First-principles data

| crystal | case | theory | remark | shortest bond length between an Si atom of the adsorbate and an O atom of the surface [Å] | shortest O-H···Cl hydrogen bond length, from surface H to acceptor Cl [Å] | largest Si-Cl bond length change, adsorbed minus free molecule [Å] | largest Si-Si bond length change, adsorbed minus free molecule [Å] |
|---|---|---|---|---|---|---|---|
| Si2Cl6 on hydroxylated β-Ga2O3(010) (5.8 terminal and 5.8 bridging OH per nm²) | undissociated, 0.73 molecules/nm² | r2SCAN+rVV10 | partly dissociated, with a bond stretched by over 18%; at best metastable, as a reacted form is lower in r2SCAN+rVV10; a bond of the surface opens | 1.62 | 1.97 | 0.382 | 0.035 |